Compound, Space group, System, Method, Theoretical bandgap [eV]
smithsonite (ZnCO3), R-3c, pressurized to 1.5 GPa, DD-RSH-CAM, 8.41
AgBC4N4, P-43m, [111] axis strained uniaxially by +1.5%, HSE06, 5.98